Computed values

According to r²SCAN+rVV10//rev-vdW-DF2, the (101) surface of Ni<sub>2</sub>Si (dinickel silicide) [#62] (outer planes as cut: Si/Si/Ni/Ni at depths of 0.0/0.8/1.1/1.4 Å, axes: 5.0 × 3.7 × 7.0 Å) (remark: not checked against measurements) has a surface energy (at mid-range chemical potentials) of 2.43 J/m².
According to r²SCAN+rVV10, a vdW trilayer of MoSe<sub>2</sub> (AbA, bottom), MoSe<sub>2</sub> (CaC, middle) and WSe<sub>2</sub> (AcA, top) (site order bottom to top, uppercase = anion, coherently strained layers) (remark: not checked against measurements) has an electron transfer upward from layer 1 to layer 2 of -1.59 ×10¹² cm⁻² and an electron transfer upward from layer 2 to layer 3 of -0.95 ×10¹² cm⁻².
At the r²SCAN+rVV10 level, one HCl molecule in amorphous Si4O5N2 (at one cell's bottleneck, in a ring of 7 Si, 3 N and 4 O atoms, centred 2.14 Å from the nearest atom of the undisturbed glass, closest contact H to O 1.55 Å, at the transition state) (remark: a learned potential made the glass; for the intact gas, which may also react with the glass; a lower path may be missing; the top is approximate, as no saddle converged) shows a harmonic wavenumber of the guest with the glass held still (highest mode) of 2420 cm-1, a harmonic wavenumber of the guest with the glass held still (2nd highest mode) of 790 cm-1, a harmonic wavenumber of the guest with the glass held still (3rd highest mode) of 500 cm-1, a harmonic wavenumber of the guest with the glass held still (4th highest mode) of 310 cm-1 and a harmonic wavenumber of the guest with the glass held still (5th highest mode) of 220 cm-1.
At the optB88-vdW//r²SCAN+rVV10 level, HfI4 adsorbed on a full inhibitor layer of acetylacetone (enol) (bound by Hacac + OH* → C5H7O2* + H2O; 3.3 per nm²), less one molecule per cell, on amorphous HfO2 with 6.7 OH per nm² (1.19 nm² cell) (remark: not checked against measurements; includes a rearrangement of the surface; one patch of a glass that a learned potential made) shows a molecular adsorption energy (negative if bound) of -1.31 eV.
According to HISS, an Ga3≡N• dangling bond near the Al<sub>2</sub>O<sub>3</sub>/Al<sub>0.25</sub>Ga<sub>0.75</sub>N(0001) interface (1.0 Å into the Al0.25Ga0.75N from interface 2, the N face, (000-1), of Al0.25Ga0.75N against Al2O3, total charge +1, reaction: among the atoms of N-H + H on an anion, a step that breaks N-H and O-H and forms N-H and O-H) (remark: one path at one site in one model; a more direct path may be much lower; a higher saddle may be missing; more than one step, with one saddle converged; not checked against measurements) has a forward barrier of 2.35 eV and a reverse barrier of 2.35 eV.
According to PBE0-D3(BJ)//ωB97X-D3(BJ), the gas-phase ion-pair formation e⁻ + BH2(NMe2) → BH2⁺ + NMe2⁻ + e⁻ (remark: not checked against measurements) has a thermochemical threshold energy at 0 K of 13.54 eV.
According to LAK on r²SCAN geometries, an O atom (bonded to 3 In; 3.19 Å from the defect) at interstitial H (charge +1; as a hydroxyl; nearest metals Zn at 2.4 Å, In at 2.6 Å, Ga at 2.6 Å, In at 2.8 Å and In at 3.1 Å) in a-InGaZnO (In:Ga:Zn = 5:1:3) (remark: such values missed their lab check; a learned potential made the glass) has a quadrupole coupling C_Q of ¹⁷O of 4.08 MHz.
At the ωB97X-D3(BJ) level, the transition state of the gas-phase ligand exchange Si(CH3)3(N(CH3)2) + AlH3 → SiH(CH3)3 + AlH2(N(CH3)2) (via the spin-singlet route) shows a Si-N distance (breaking bond) of 2.22 Å, a Si-N Mayer bond order (breaking bond) of 0.42, a Al-H distance (breaking bond) of 1.73 Å, a Al-H Mayer bond order (breaking bond) of 0.41, a Si-H distance (forming bond) of 1.65 Å and a Si-H Mayer bond order (forming bond) of 0.52.
According to RPBE + transition-state theory with r²SCAN vibrations, TiSi (titanium monosilicide) [#62] (no deviation from stoichiometry) (remark: the same calculation in r2SCAN missed its lab check on diffusion in compounds; leaves out a mechanism that could be faster; a lower path may exist) has a Arrhenius activation energy at 300 °C of the net-transport (not tracer) diffusivity of Ti (along a) of 5.20 eV, a log10 of the net-transport (not tracer) diffusivity of Ti in cm²/s at 100 °C (along a) of -68.9, a log10 of the net-transport (not tracer) diffusivity of Ti in cm²/s at 300 °C (along a) of -44.3 and a log10 of the net-transport (not tracer) diffusivity of Ti in cm²/s at 400 °C (along a) of -37.5.
According to r²SCAN+rVV10//rev-vdW-DF2, CHNH<sub>2</sub>* → NH<sub>2</sub>* + CH* on N/Ti-terminated TiN(100) (remark: the same calculation in rev-vdW-DF2 missed its lab check) has an activation barrier from the adsorbed reactant of 0.96 eV.
At the rev-vdW-DF2//r²SCAN+rVV10 level, the etch step NF3(g) → F (on 1 Re) + NF2 (on 1 Re) (NF3 breaking its N-F bond) on bare Re(0001) (1.05 nm² cell) (remark: not checked against measurements) shows an adsorption energy before reaction (negative if bound) of -0.43 eV and a reaction energy (from the separated reactants to the product) of -2.85 eV.
At the r²SCAN level, the hydrogen interstitial complexed with nitrogen on the oxygen site in bixbyite indium oxide [#206] (charge state 0) shows a Bader charge of In (one atom 3.3 Å from the defect's centre) of 1.92 e, a Bader charge of O (one atom 3.3 Å from the defect's centre) of -1.29 e, a Bader charge of O (mean over 2 atoms 3.4 Å from the defect's centre) of -1.29 e, a Bader charge of In (mean over 2 atoms 3.4 Å from the defect's centre) of 1.92 e and a Bader charge of O (one atom 4.2 Å from the defect's centre) of -1.28 e.